{"compound": "tetragonal rutile SnO2", "system": "N-for-O substitution, charge +2, spin 1/2, about C1 symmetry", "method": "HSE06", "remark": "this charge is never the stable one", "total net spin on nitrogen atoms [electrons]": 0.80, "total net spin on oxygen atoms [electrons]": 0.20, "total net spin on tin atoms [electrons]": 0.01}
{"compound": "sinoite (Si2N2O)", "system": "vacancy–N complex (V_O–N_O), charge 0, spin 1/2, about Cs symmetry", "method": "r2SCAN on HSE06 geometries", "total net spin on nitrogen atoms [electrons]": 0.99, "total net spin on oxygen atoms [electrons]": 0.01, "total net spin on silicon atoms [electrons]": 0.00}